Calculated properties

| compound | system | functional | remark | ΔE$_{FS}$ of an interstitial solute, bulk CoSi site to CoSi fracture surface (negative if bound) [eV] |
|---|---|---|---|---|
| interstitial H at the coincidence interface of B20 CoSi(001) with TiN(001) | one solute atom per 0.77 nm², matched at 4:9 surface cells, rotated by 0°, TiN strained by -2.4% and -2.4% | r2SCAN meta-GGA | not checked against measurements; an idealized interface, with no sites tried inside the TiN; the host has moments that may be an artifact; the interface was relaxed in a higher electronic state | -1.29 |
| interstitial C at the coincidence interface of B20 CoSi(001) with O-terminated α-quartz SiO2(0001) | one solute atom per 1.54 nm², matched at 8:7 surface cells, rotated by 0°, SiO2 strained by 2.9% and 1.8% | r2SCAN meta-GGA | not checked against measurements; an idealized interface, with no sites tried inside the SiO2; the partner has distorted; may not be fully relaxed; the host has moments that may be an artifact; the interface was relaxed in a higher electronic state; the fracture surfaces are metastable; the conductor would break within itself first; the bare oxygen-rich face may have a lower form | -3.81 |
| interstitial O at the coincidence interface of B20 CoSi(001) with bcc Ta(110) | area per solute 1.15 nm², surface cell ratio 6:15, relative rotation 1°, residual Ta strain 2.7% / -3.2% | r2SCAN meta-GGA | not checked against measurements; an idealized interface, with no sites tried inside the Ta; may not be fully relaxed; the host has moments that may be an artifact; the interface was relaxed in a higher electronic state; the conductor would break within itself first | -4.05 |
| interstitial C at the coincidence interface of B20 CoSi(001) with Ti(0001) | area per solute 1.15 nm², surface cell ratio 6:15, relative rotation 0°, residual Ti strain 3.4% / -0.5% | r2SCAN meta-GGA | not checked against measurements; an idealized interface, with no sites tried inside the Ti; the partner has distorted; the host has moments that may be an artifact; the interface was relaxed in a higher electronic state; a lower, rearranged form isn't counted; the conductor would break within itself first | -2.76 |